AuAgBr2Cl2 (#15) by r²SCAN => electron effective mass 1.09 m_e
AlAu2Ca (#194) by GGA-PBE => volume 21 Å³/atom
Ta2Te (#129) by r²SCAN+rVV10 => spin polarisation of the current, negative for the minority spin 0.0 %, root-mean-square Fermi velocity 2.27 10⁵ m/s, lowest plasma frequency of any direction 1.66 eV, resistivity times mean free path 24.1 10⁻¹⁶ Ω m², resistivity times mean free path, along the best axis 20.5 10⁻¹⁶ Ω m², resistivity times mean free path, along the worst axis 37.3 10⁻¹⁶ Ω m²
K4PdH4Te (C2/m) by HSE => calculated least direct gap 2.97 eV
Rb2SrCd2O4 (C2/m) by r²SCAN => density 5.07 g/cm³, energy above competing phases -5 meV/atom, cohesive energy 3.51 eV/atom
Al5FeZr (#123) by r²SCAN => largest atomic moment 1.29 μB, magnetisation 0.00 T, size of the spin polarisation at Fermi level 0.0 %, lead of parallel spins over the best other order -43 meV per magnetic atom
CoNi4O5 (#87) by r²SCAN+U => density 6.71 g/cm³, energy above competing phases 3 meV/atom
Ir4Mn2P (#139) by r²SCAN => root-mean-square Fermi velocity 3.79 10⁵ m/s
Ag3K3N2 (#166) by r²SCAN => volume 21 Å³/atom
Tl2Sb2TeSe3 (#8) by r²SCAN => density 6.98 g/cm³, energy above competing phases 9 meV/atom, cohesive energy 2.74 eV/atom
B2C2O7 (#155) by r²SCAN => density 2.41 g/cm³, cohesive energy 6.13 eV/atom
Be2ScGe2 (#164) by r²SCAN => formation energy -0.3 eV/atom
AlLuSi (#187) by r²SCAN => magnetic moment 0.0 μB/atom
ZnTe (P42/mnm) by r²SCAN+rVV10 => density 5.42 g/cm³, energy above competing phases 67 meV/atom, cohesive energy 2.56 eV/atom [experiment: ZnTe (F-43m): cohesive energy = 2.4 eV per atom; ZnTe (zincblende, F-43m): density = 5.636 g/cm³]
beta-GaSe (P63/mmc) by vdW-DF3-opt2 => magnetic moment 0.0 μB/atom
Rb2Ba2PI3 (R-3m), element: Ba by r²SCAN+rVV10, harmonic => frequency of the lowest optical phonon at the zone's centre by r2SCAN with dispersion forces (negative if imaginary) 34 cm⁻¹, highest phonon at Γ without the LO shift by r2SCAN 223 cm⁻¹, lowest phonon among the waves that double the cell (negative if imaginary) by r2SCAN 17 cm⁻¹, most imaginary phonon (negative, or 0 if there is none) by r2SCAN 0 cm⁻¹, top of the phonon spectrum by r2SCAN 237 cm⁻¹, mean phonon frequency by r2SCAN 84 cm⁻¹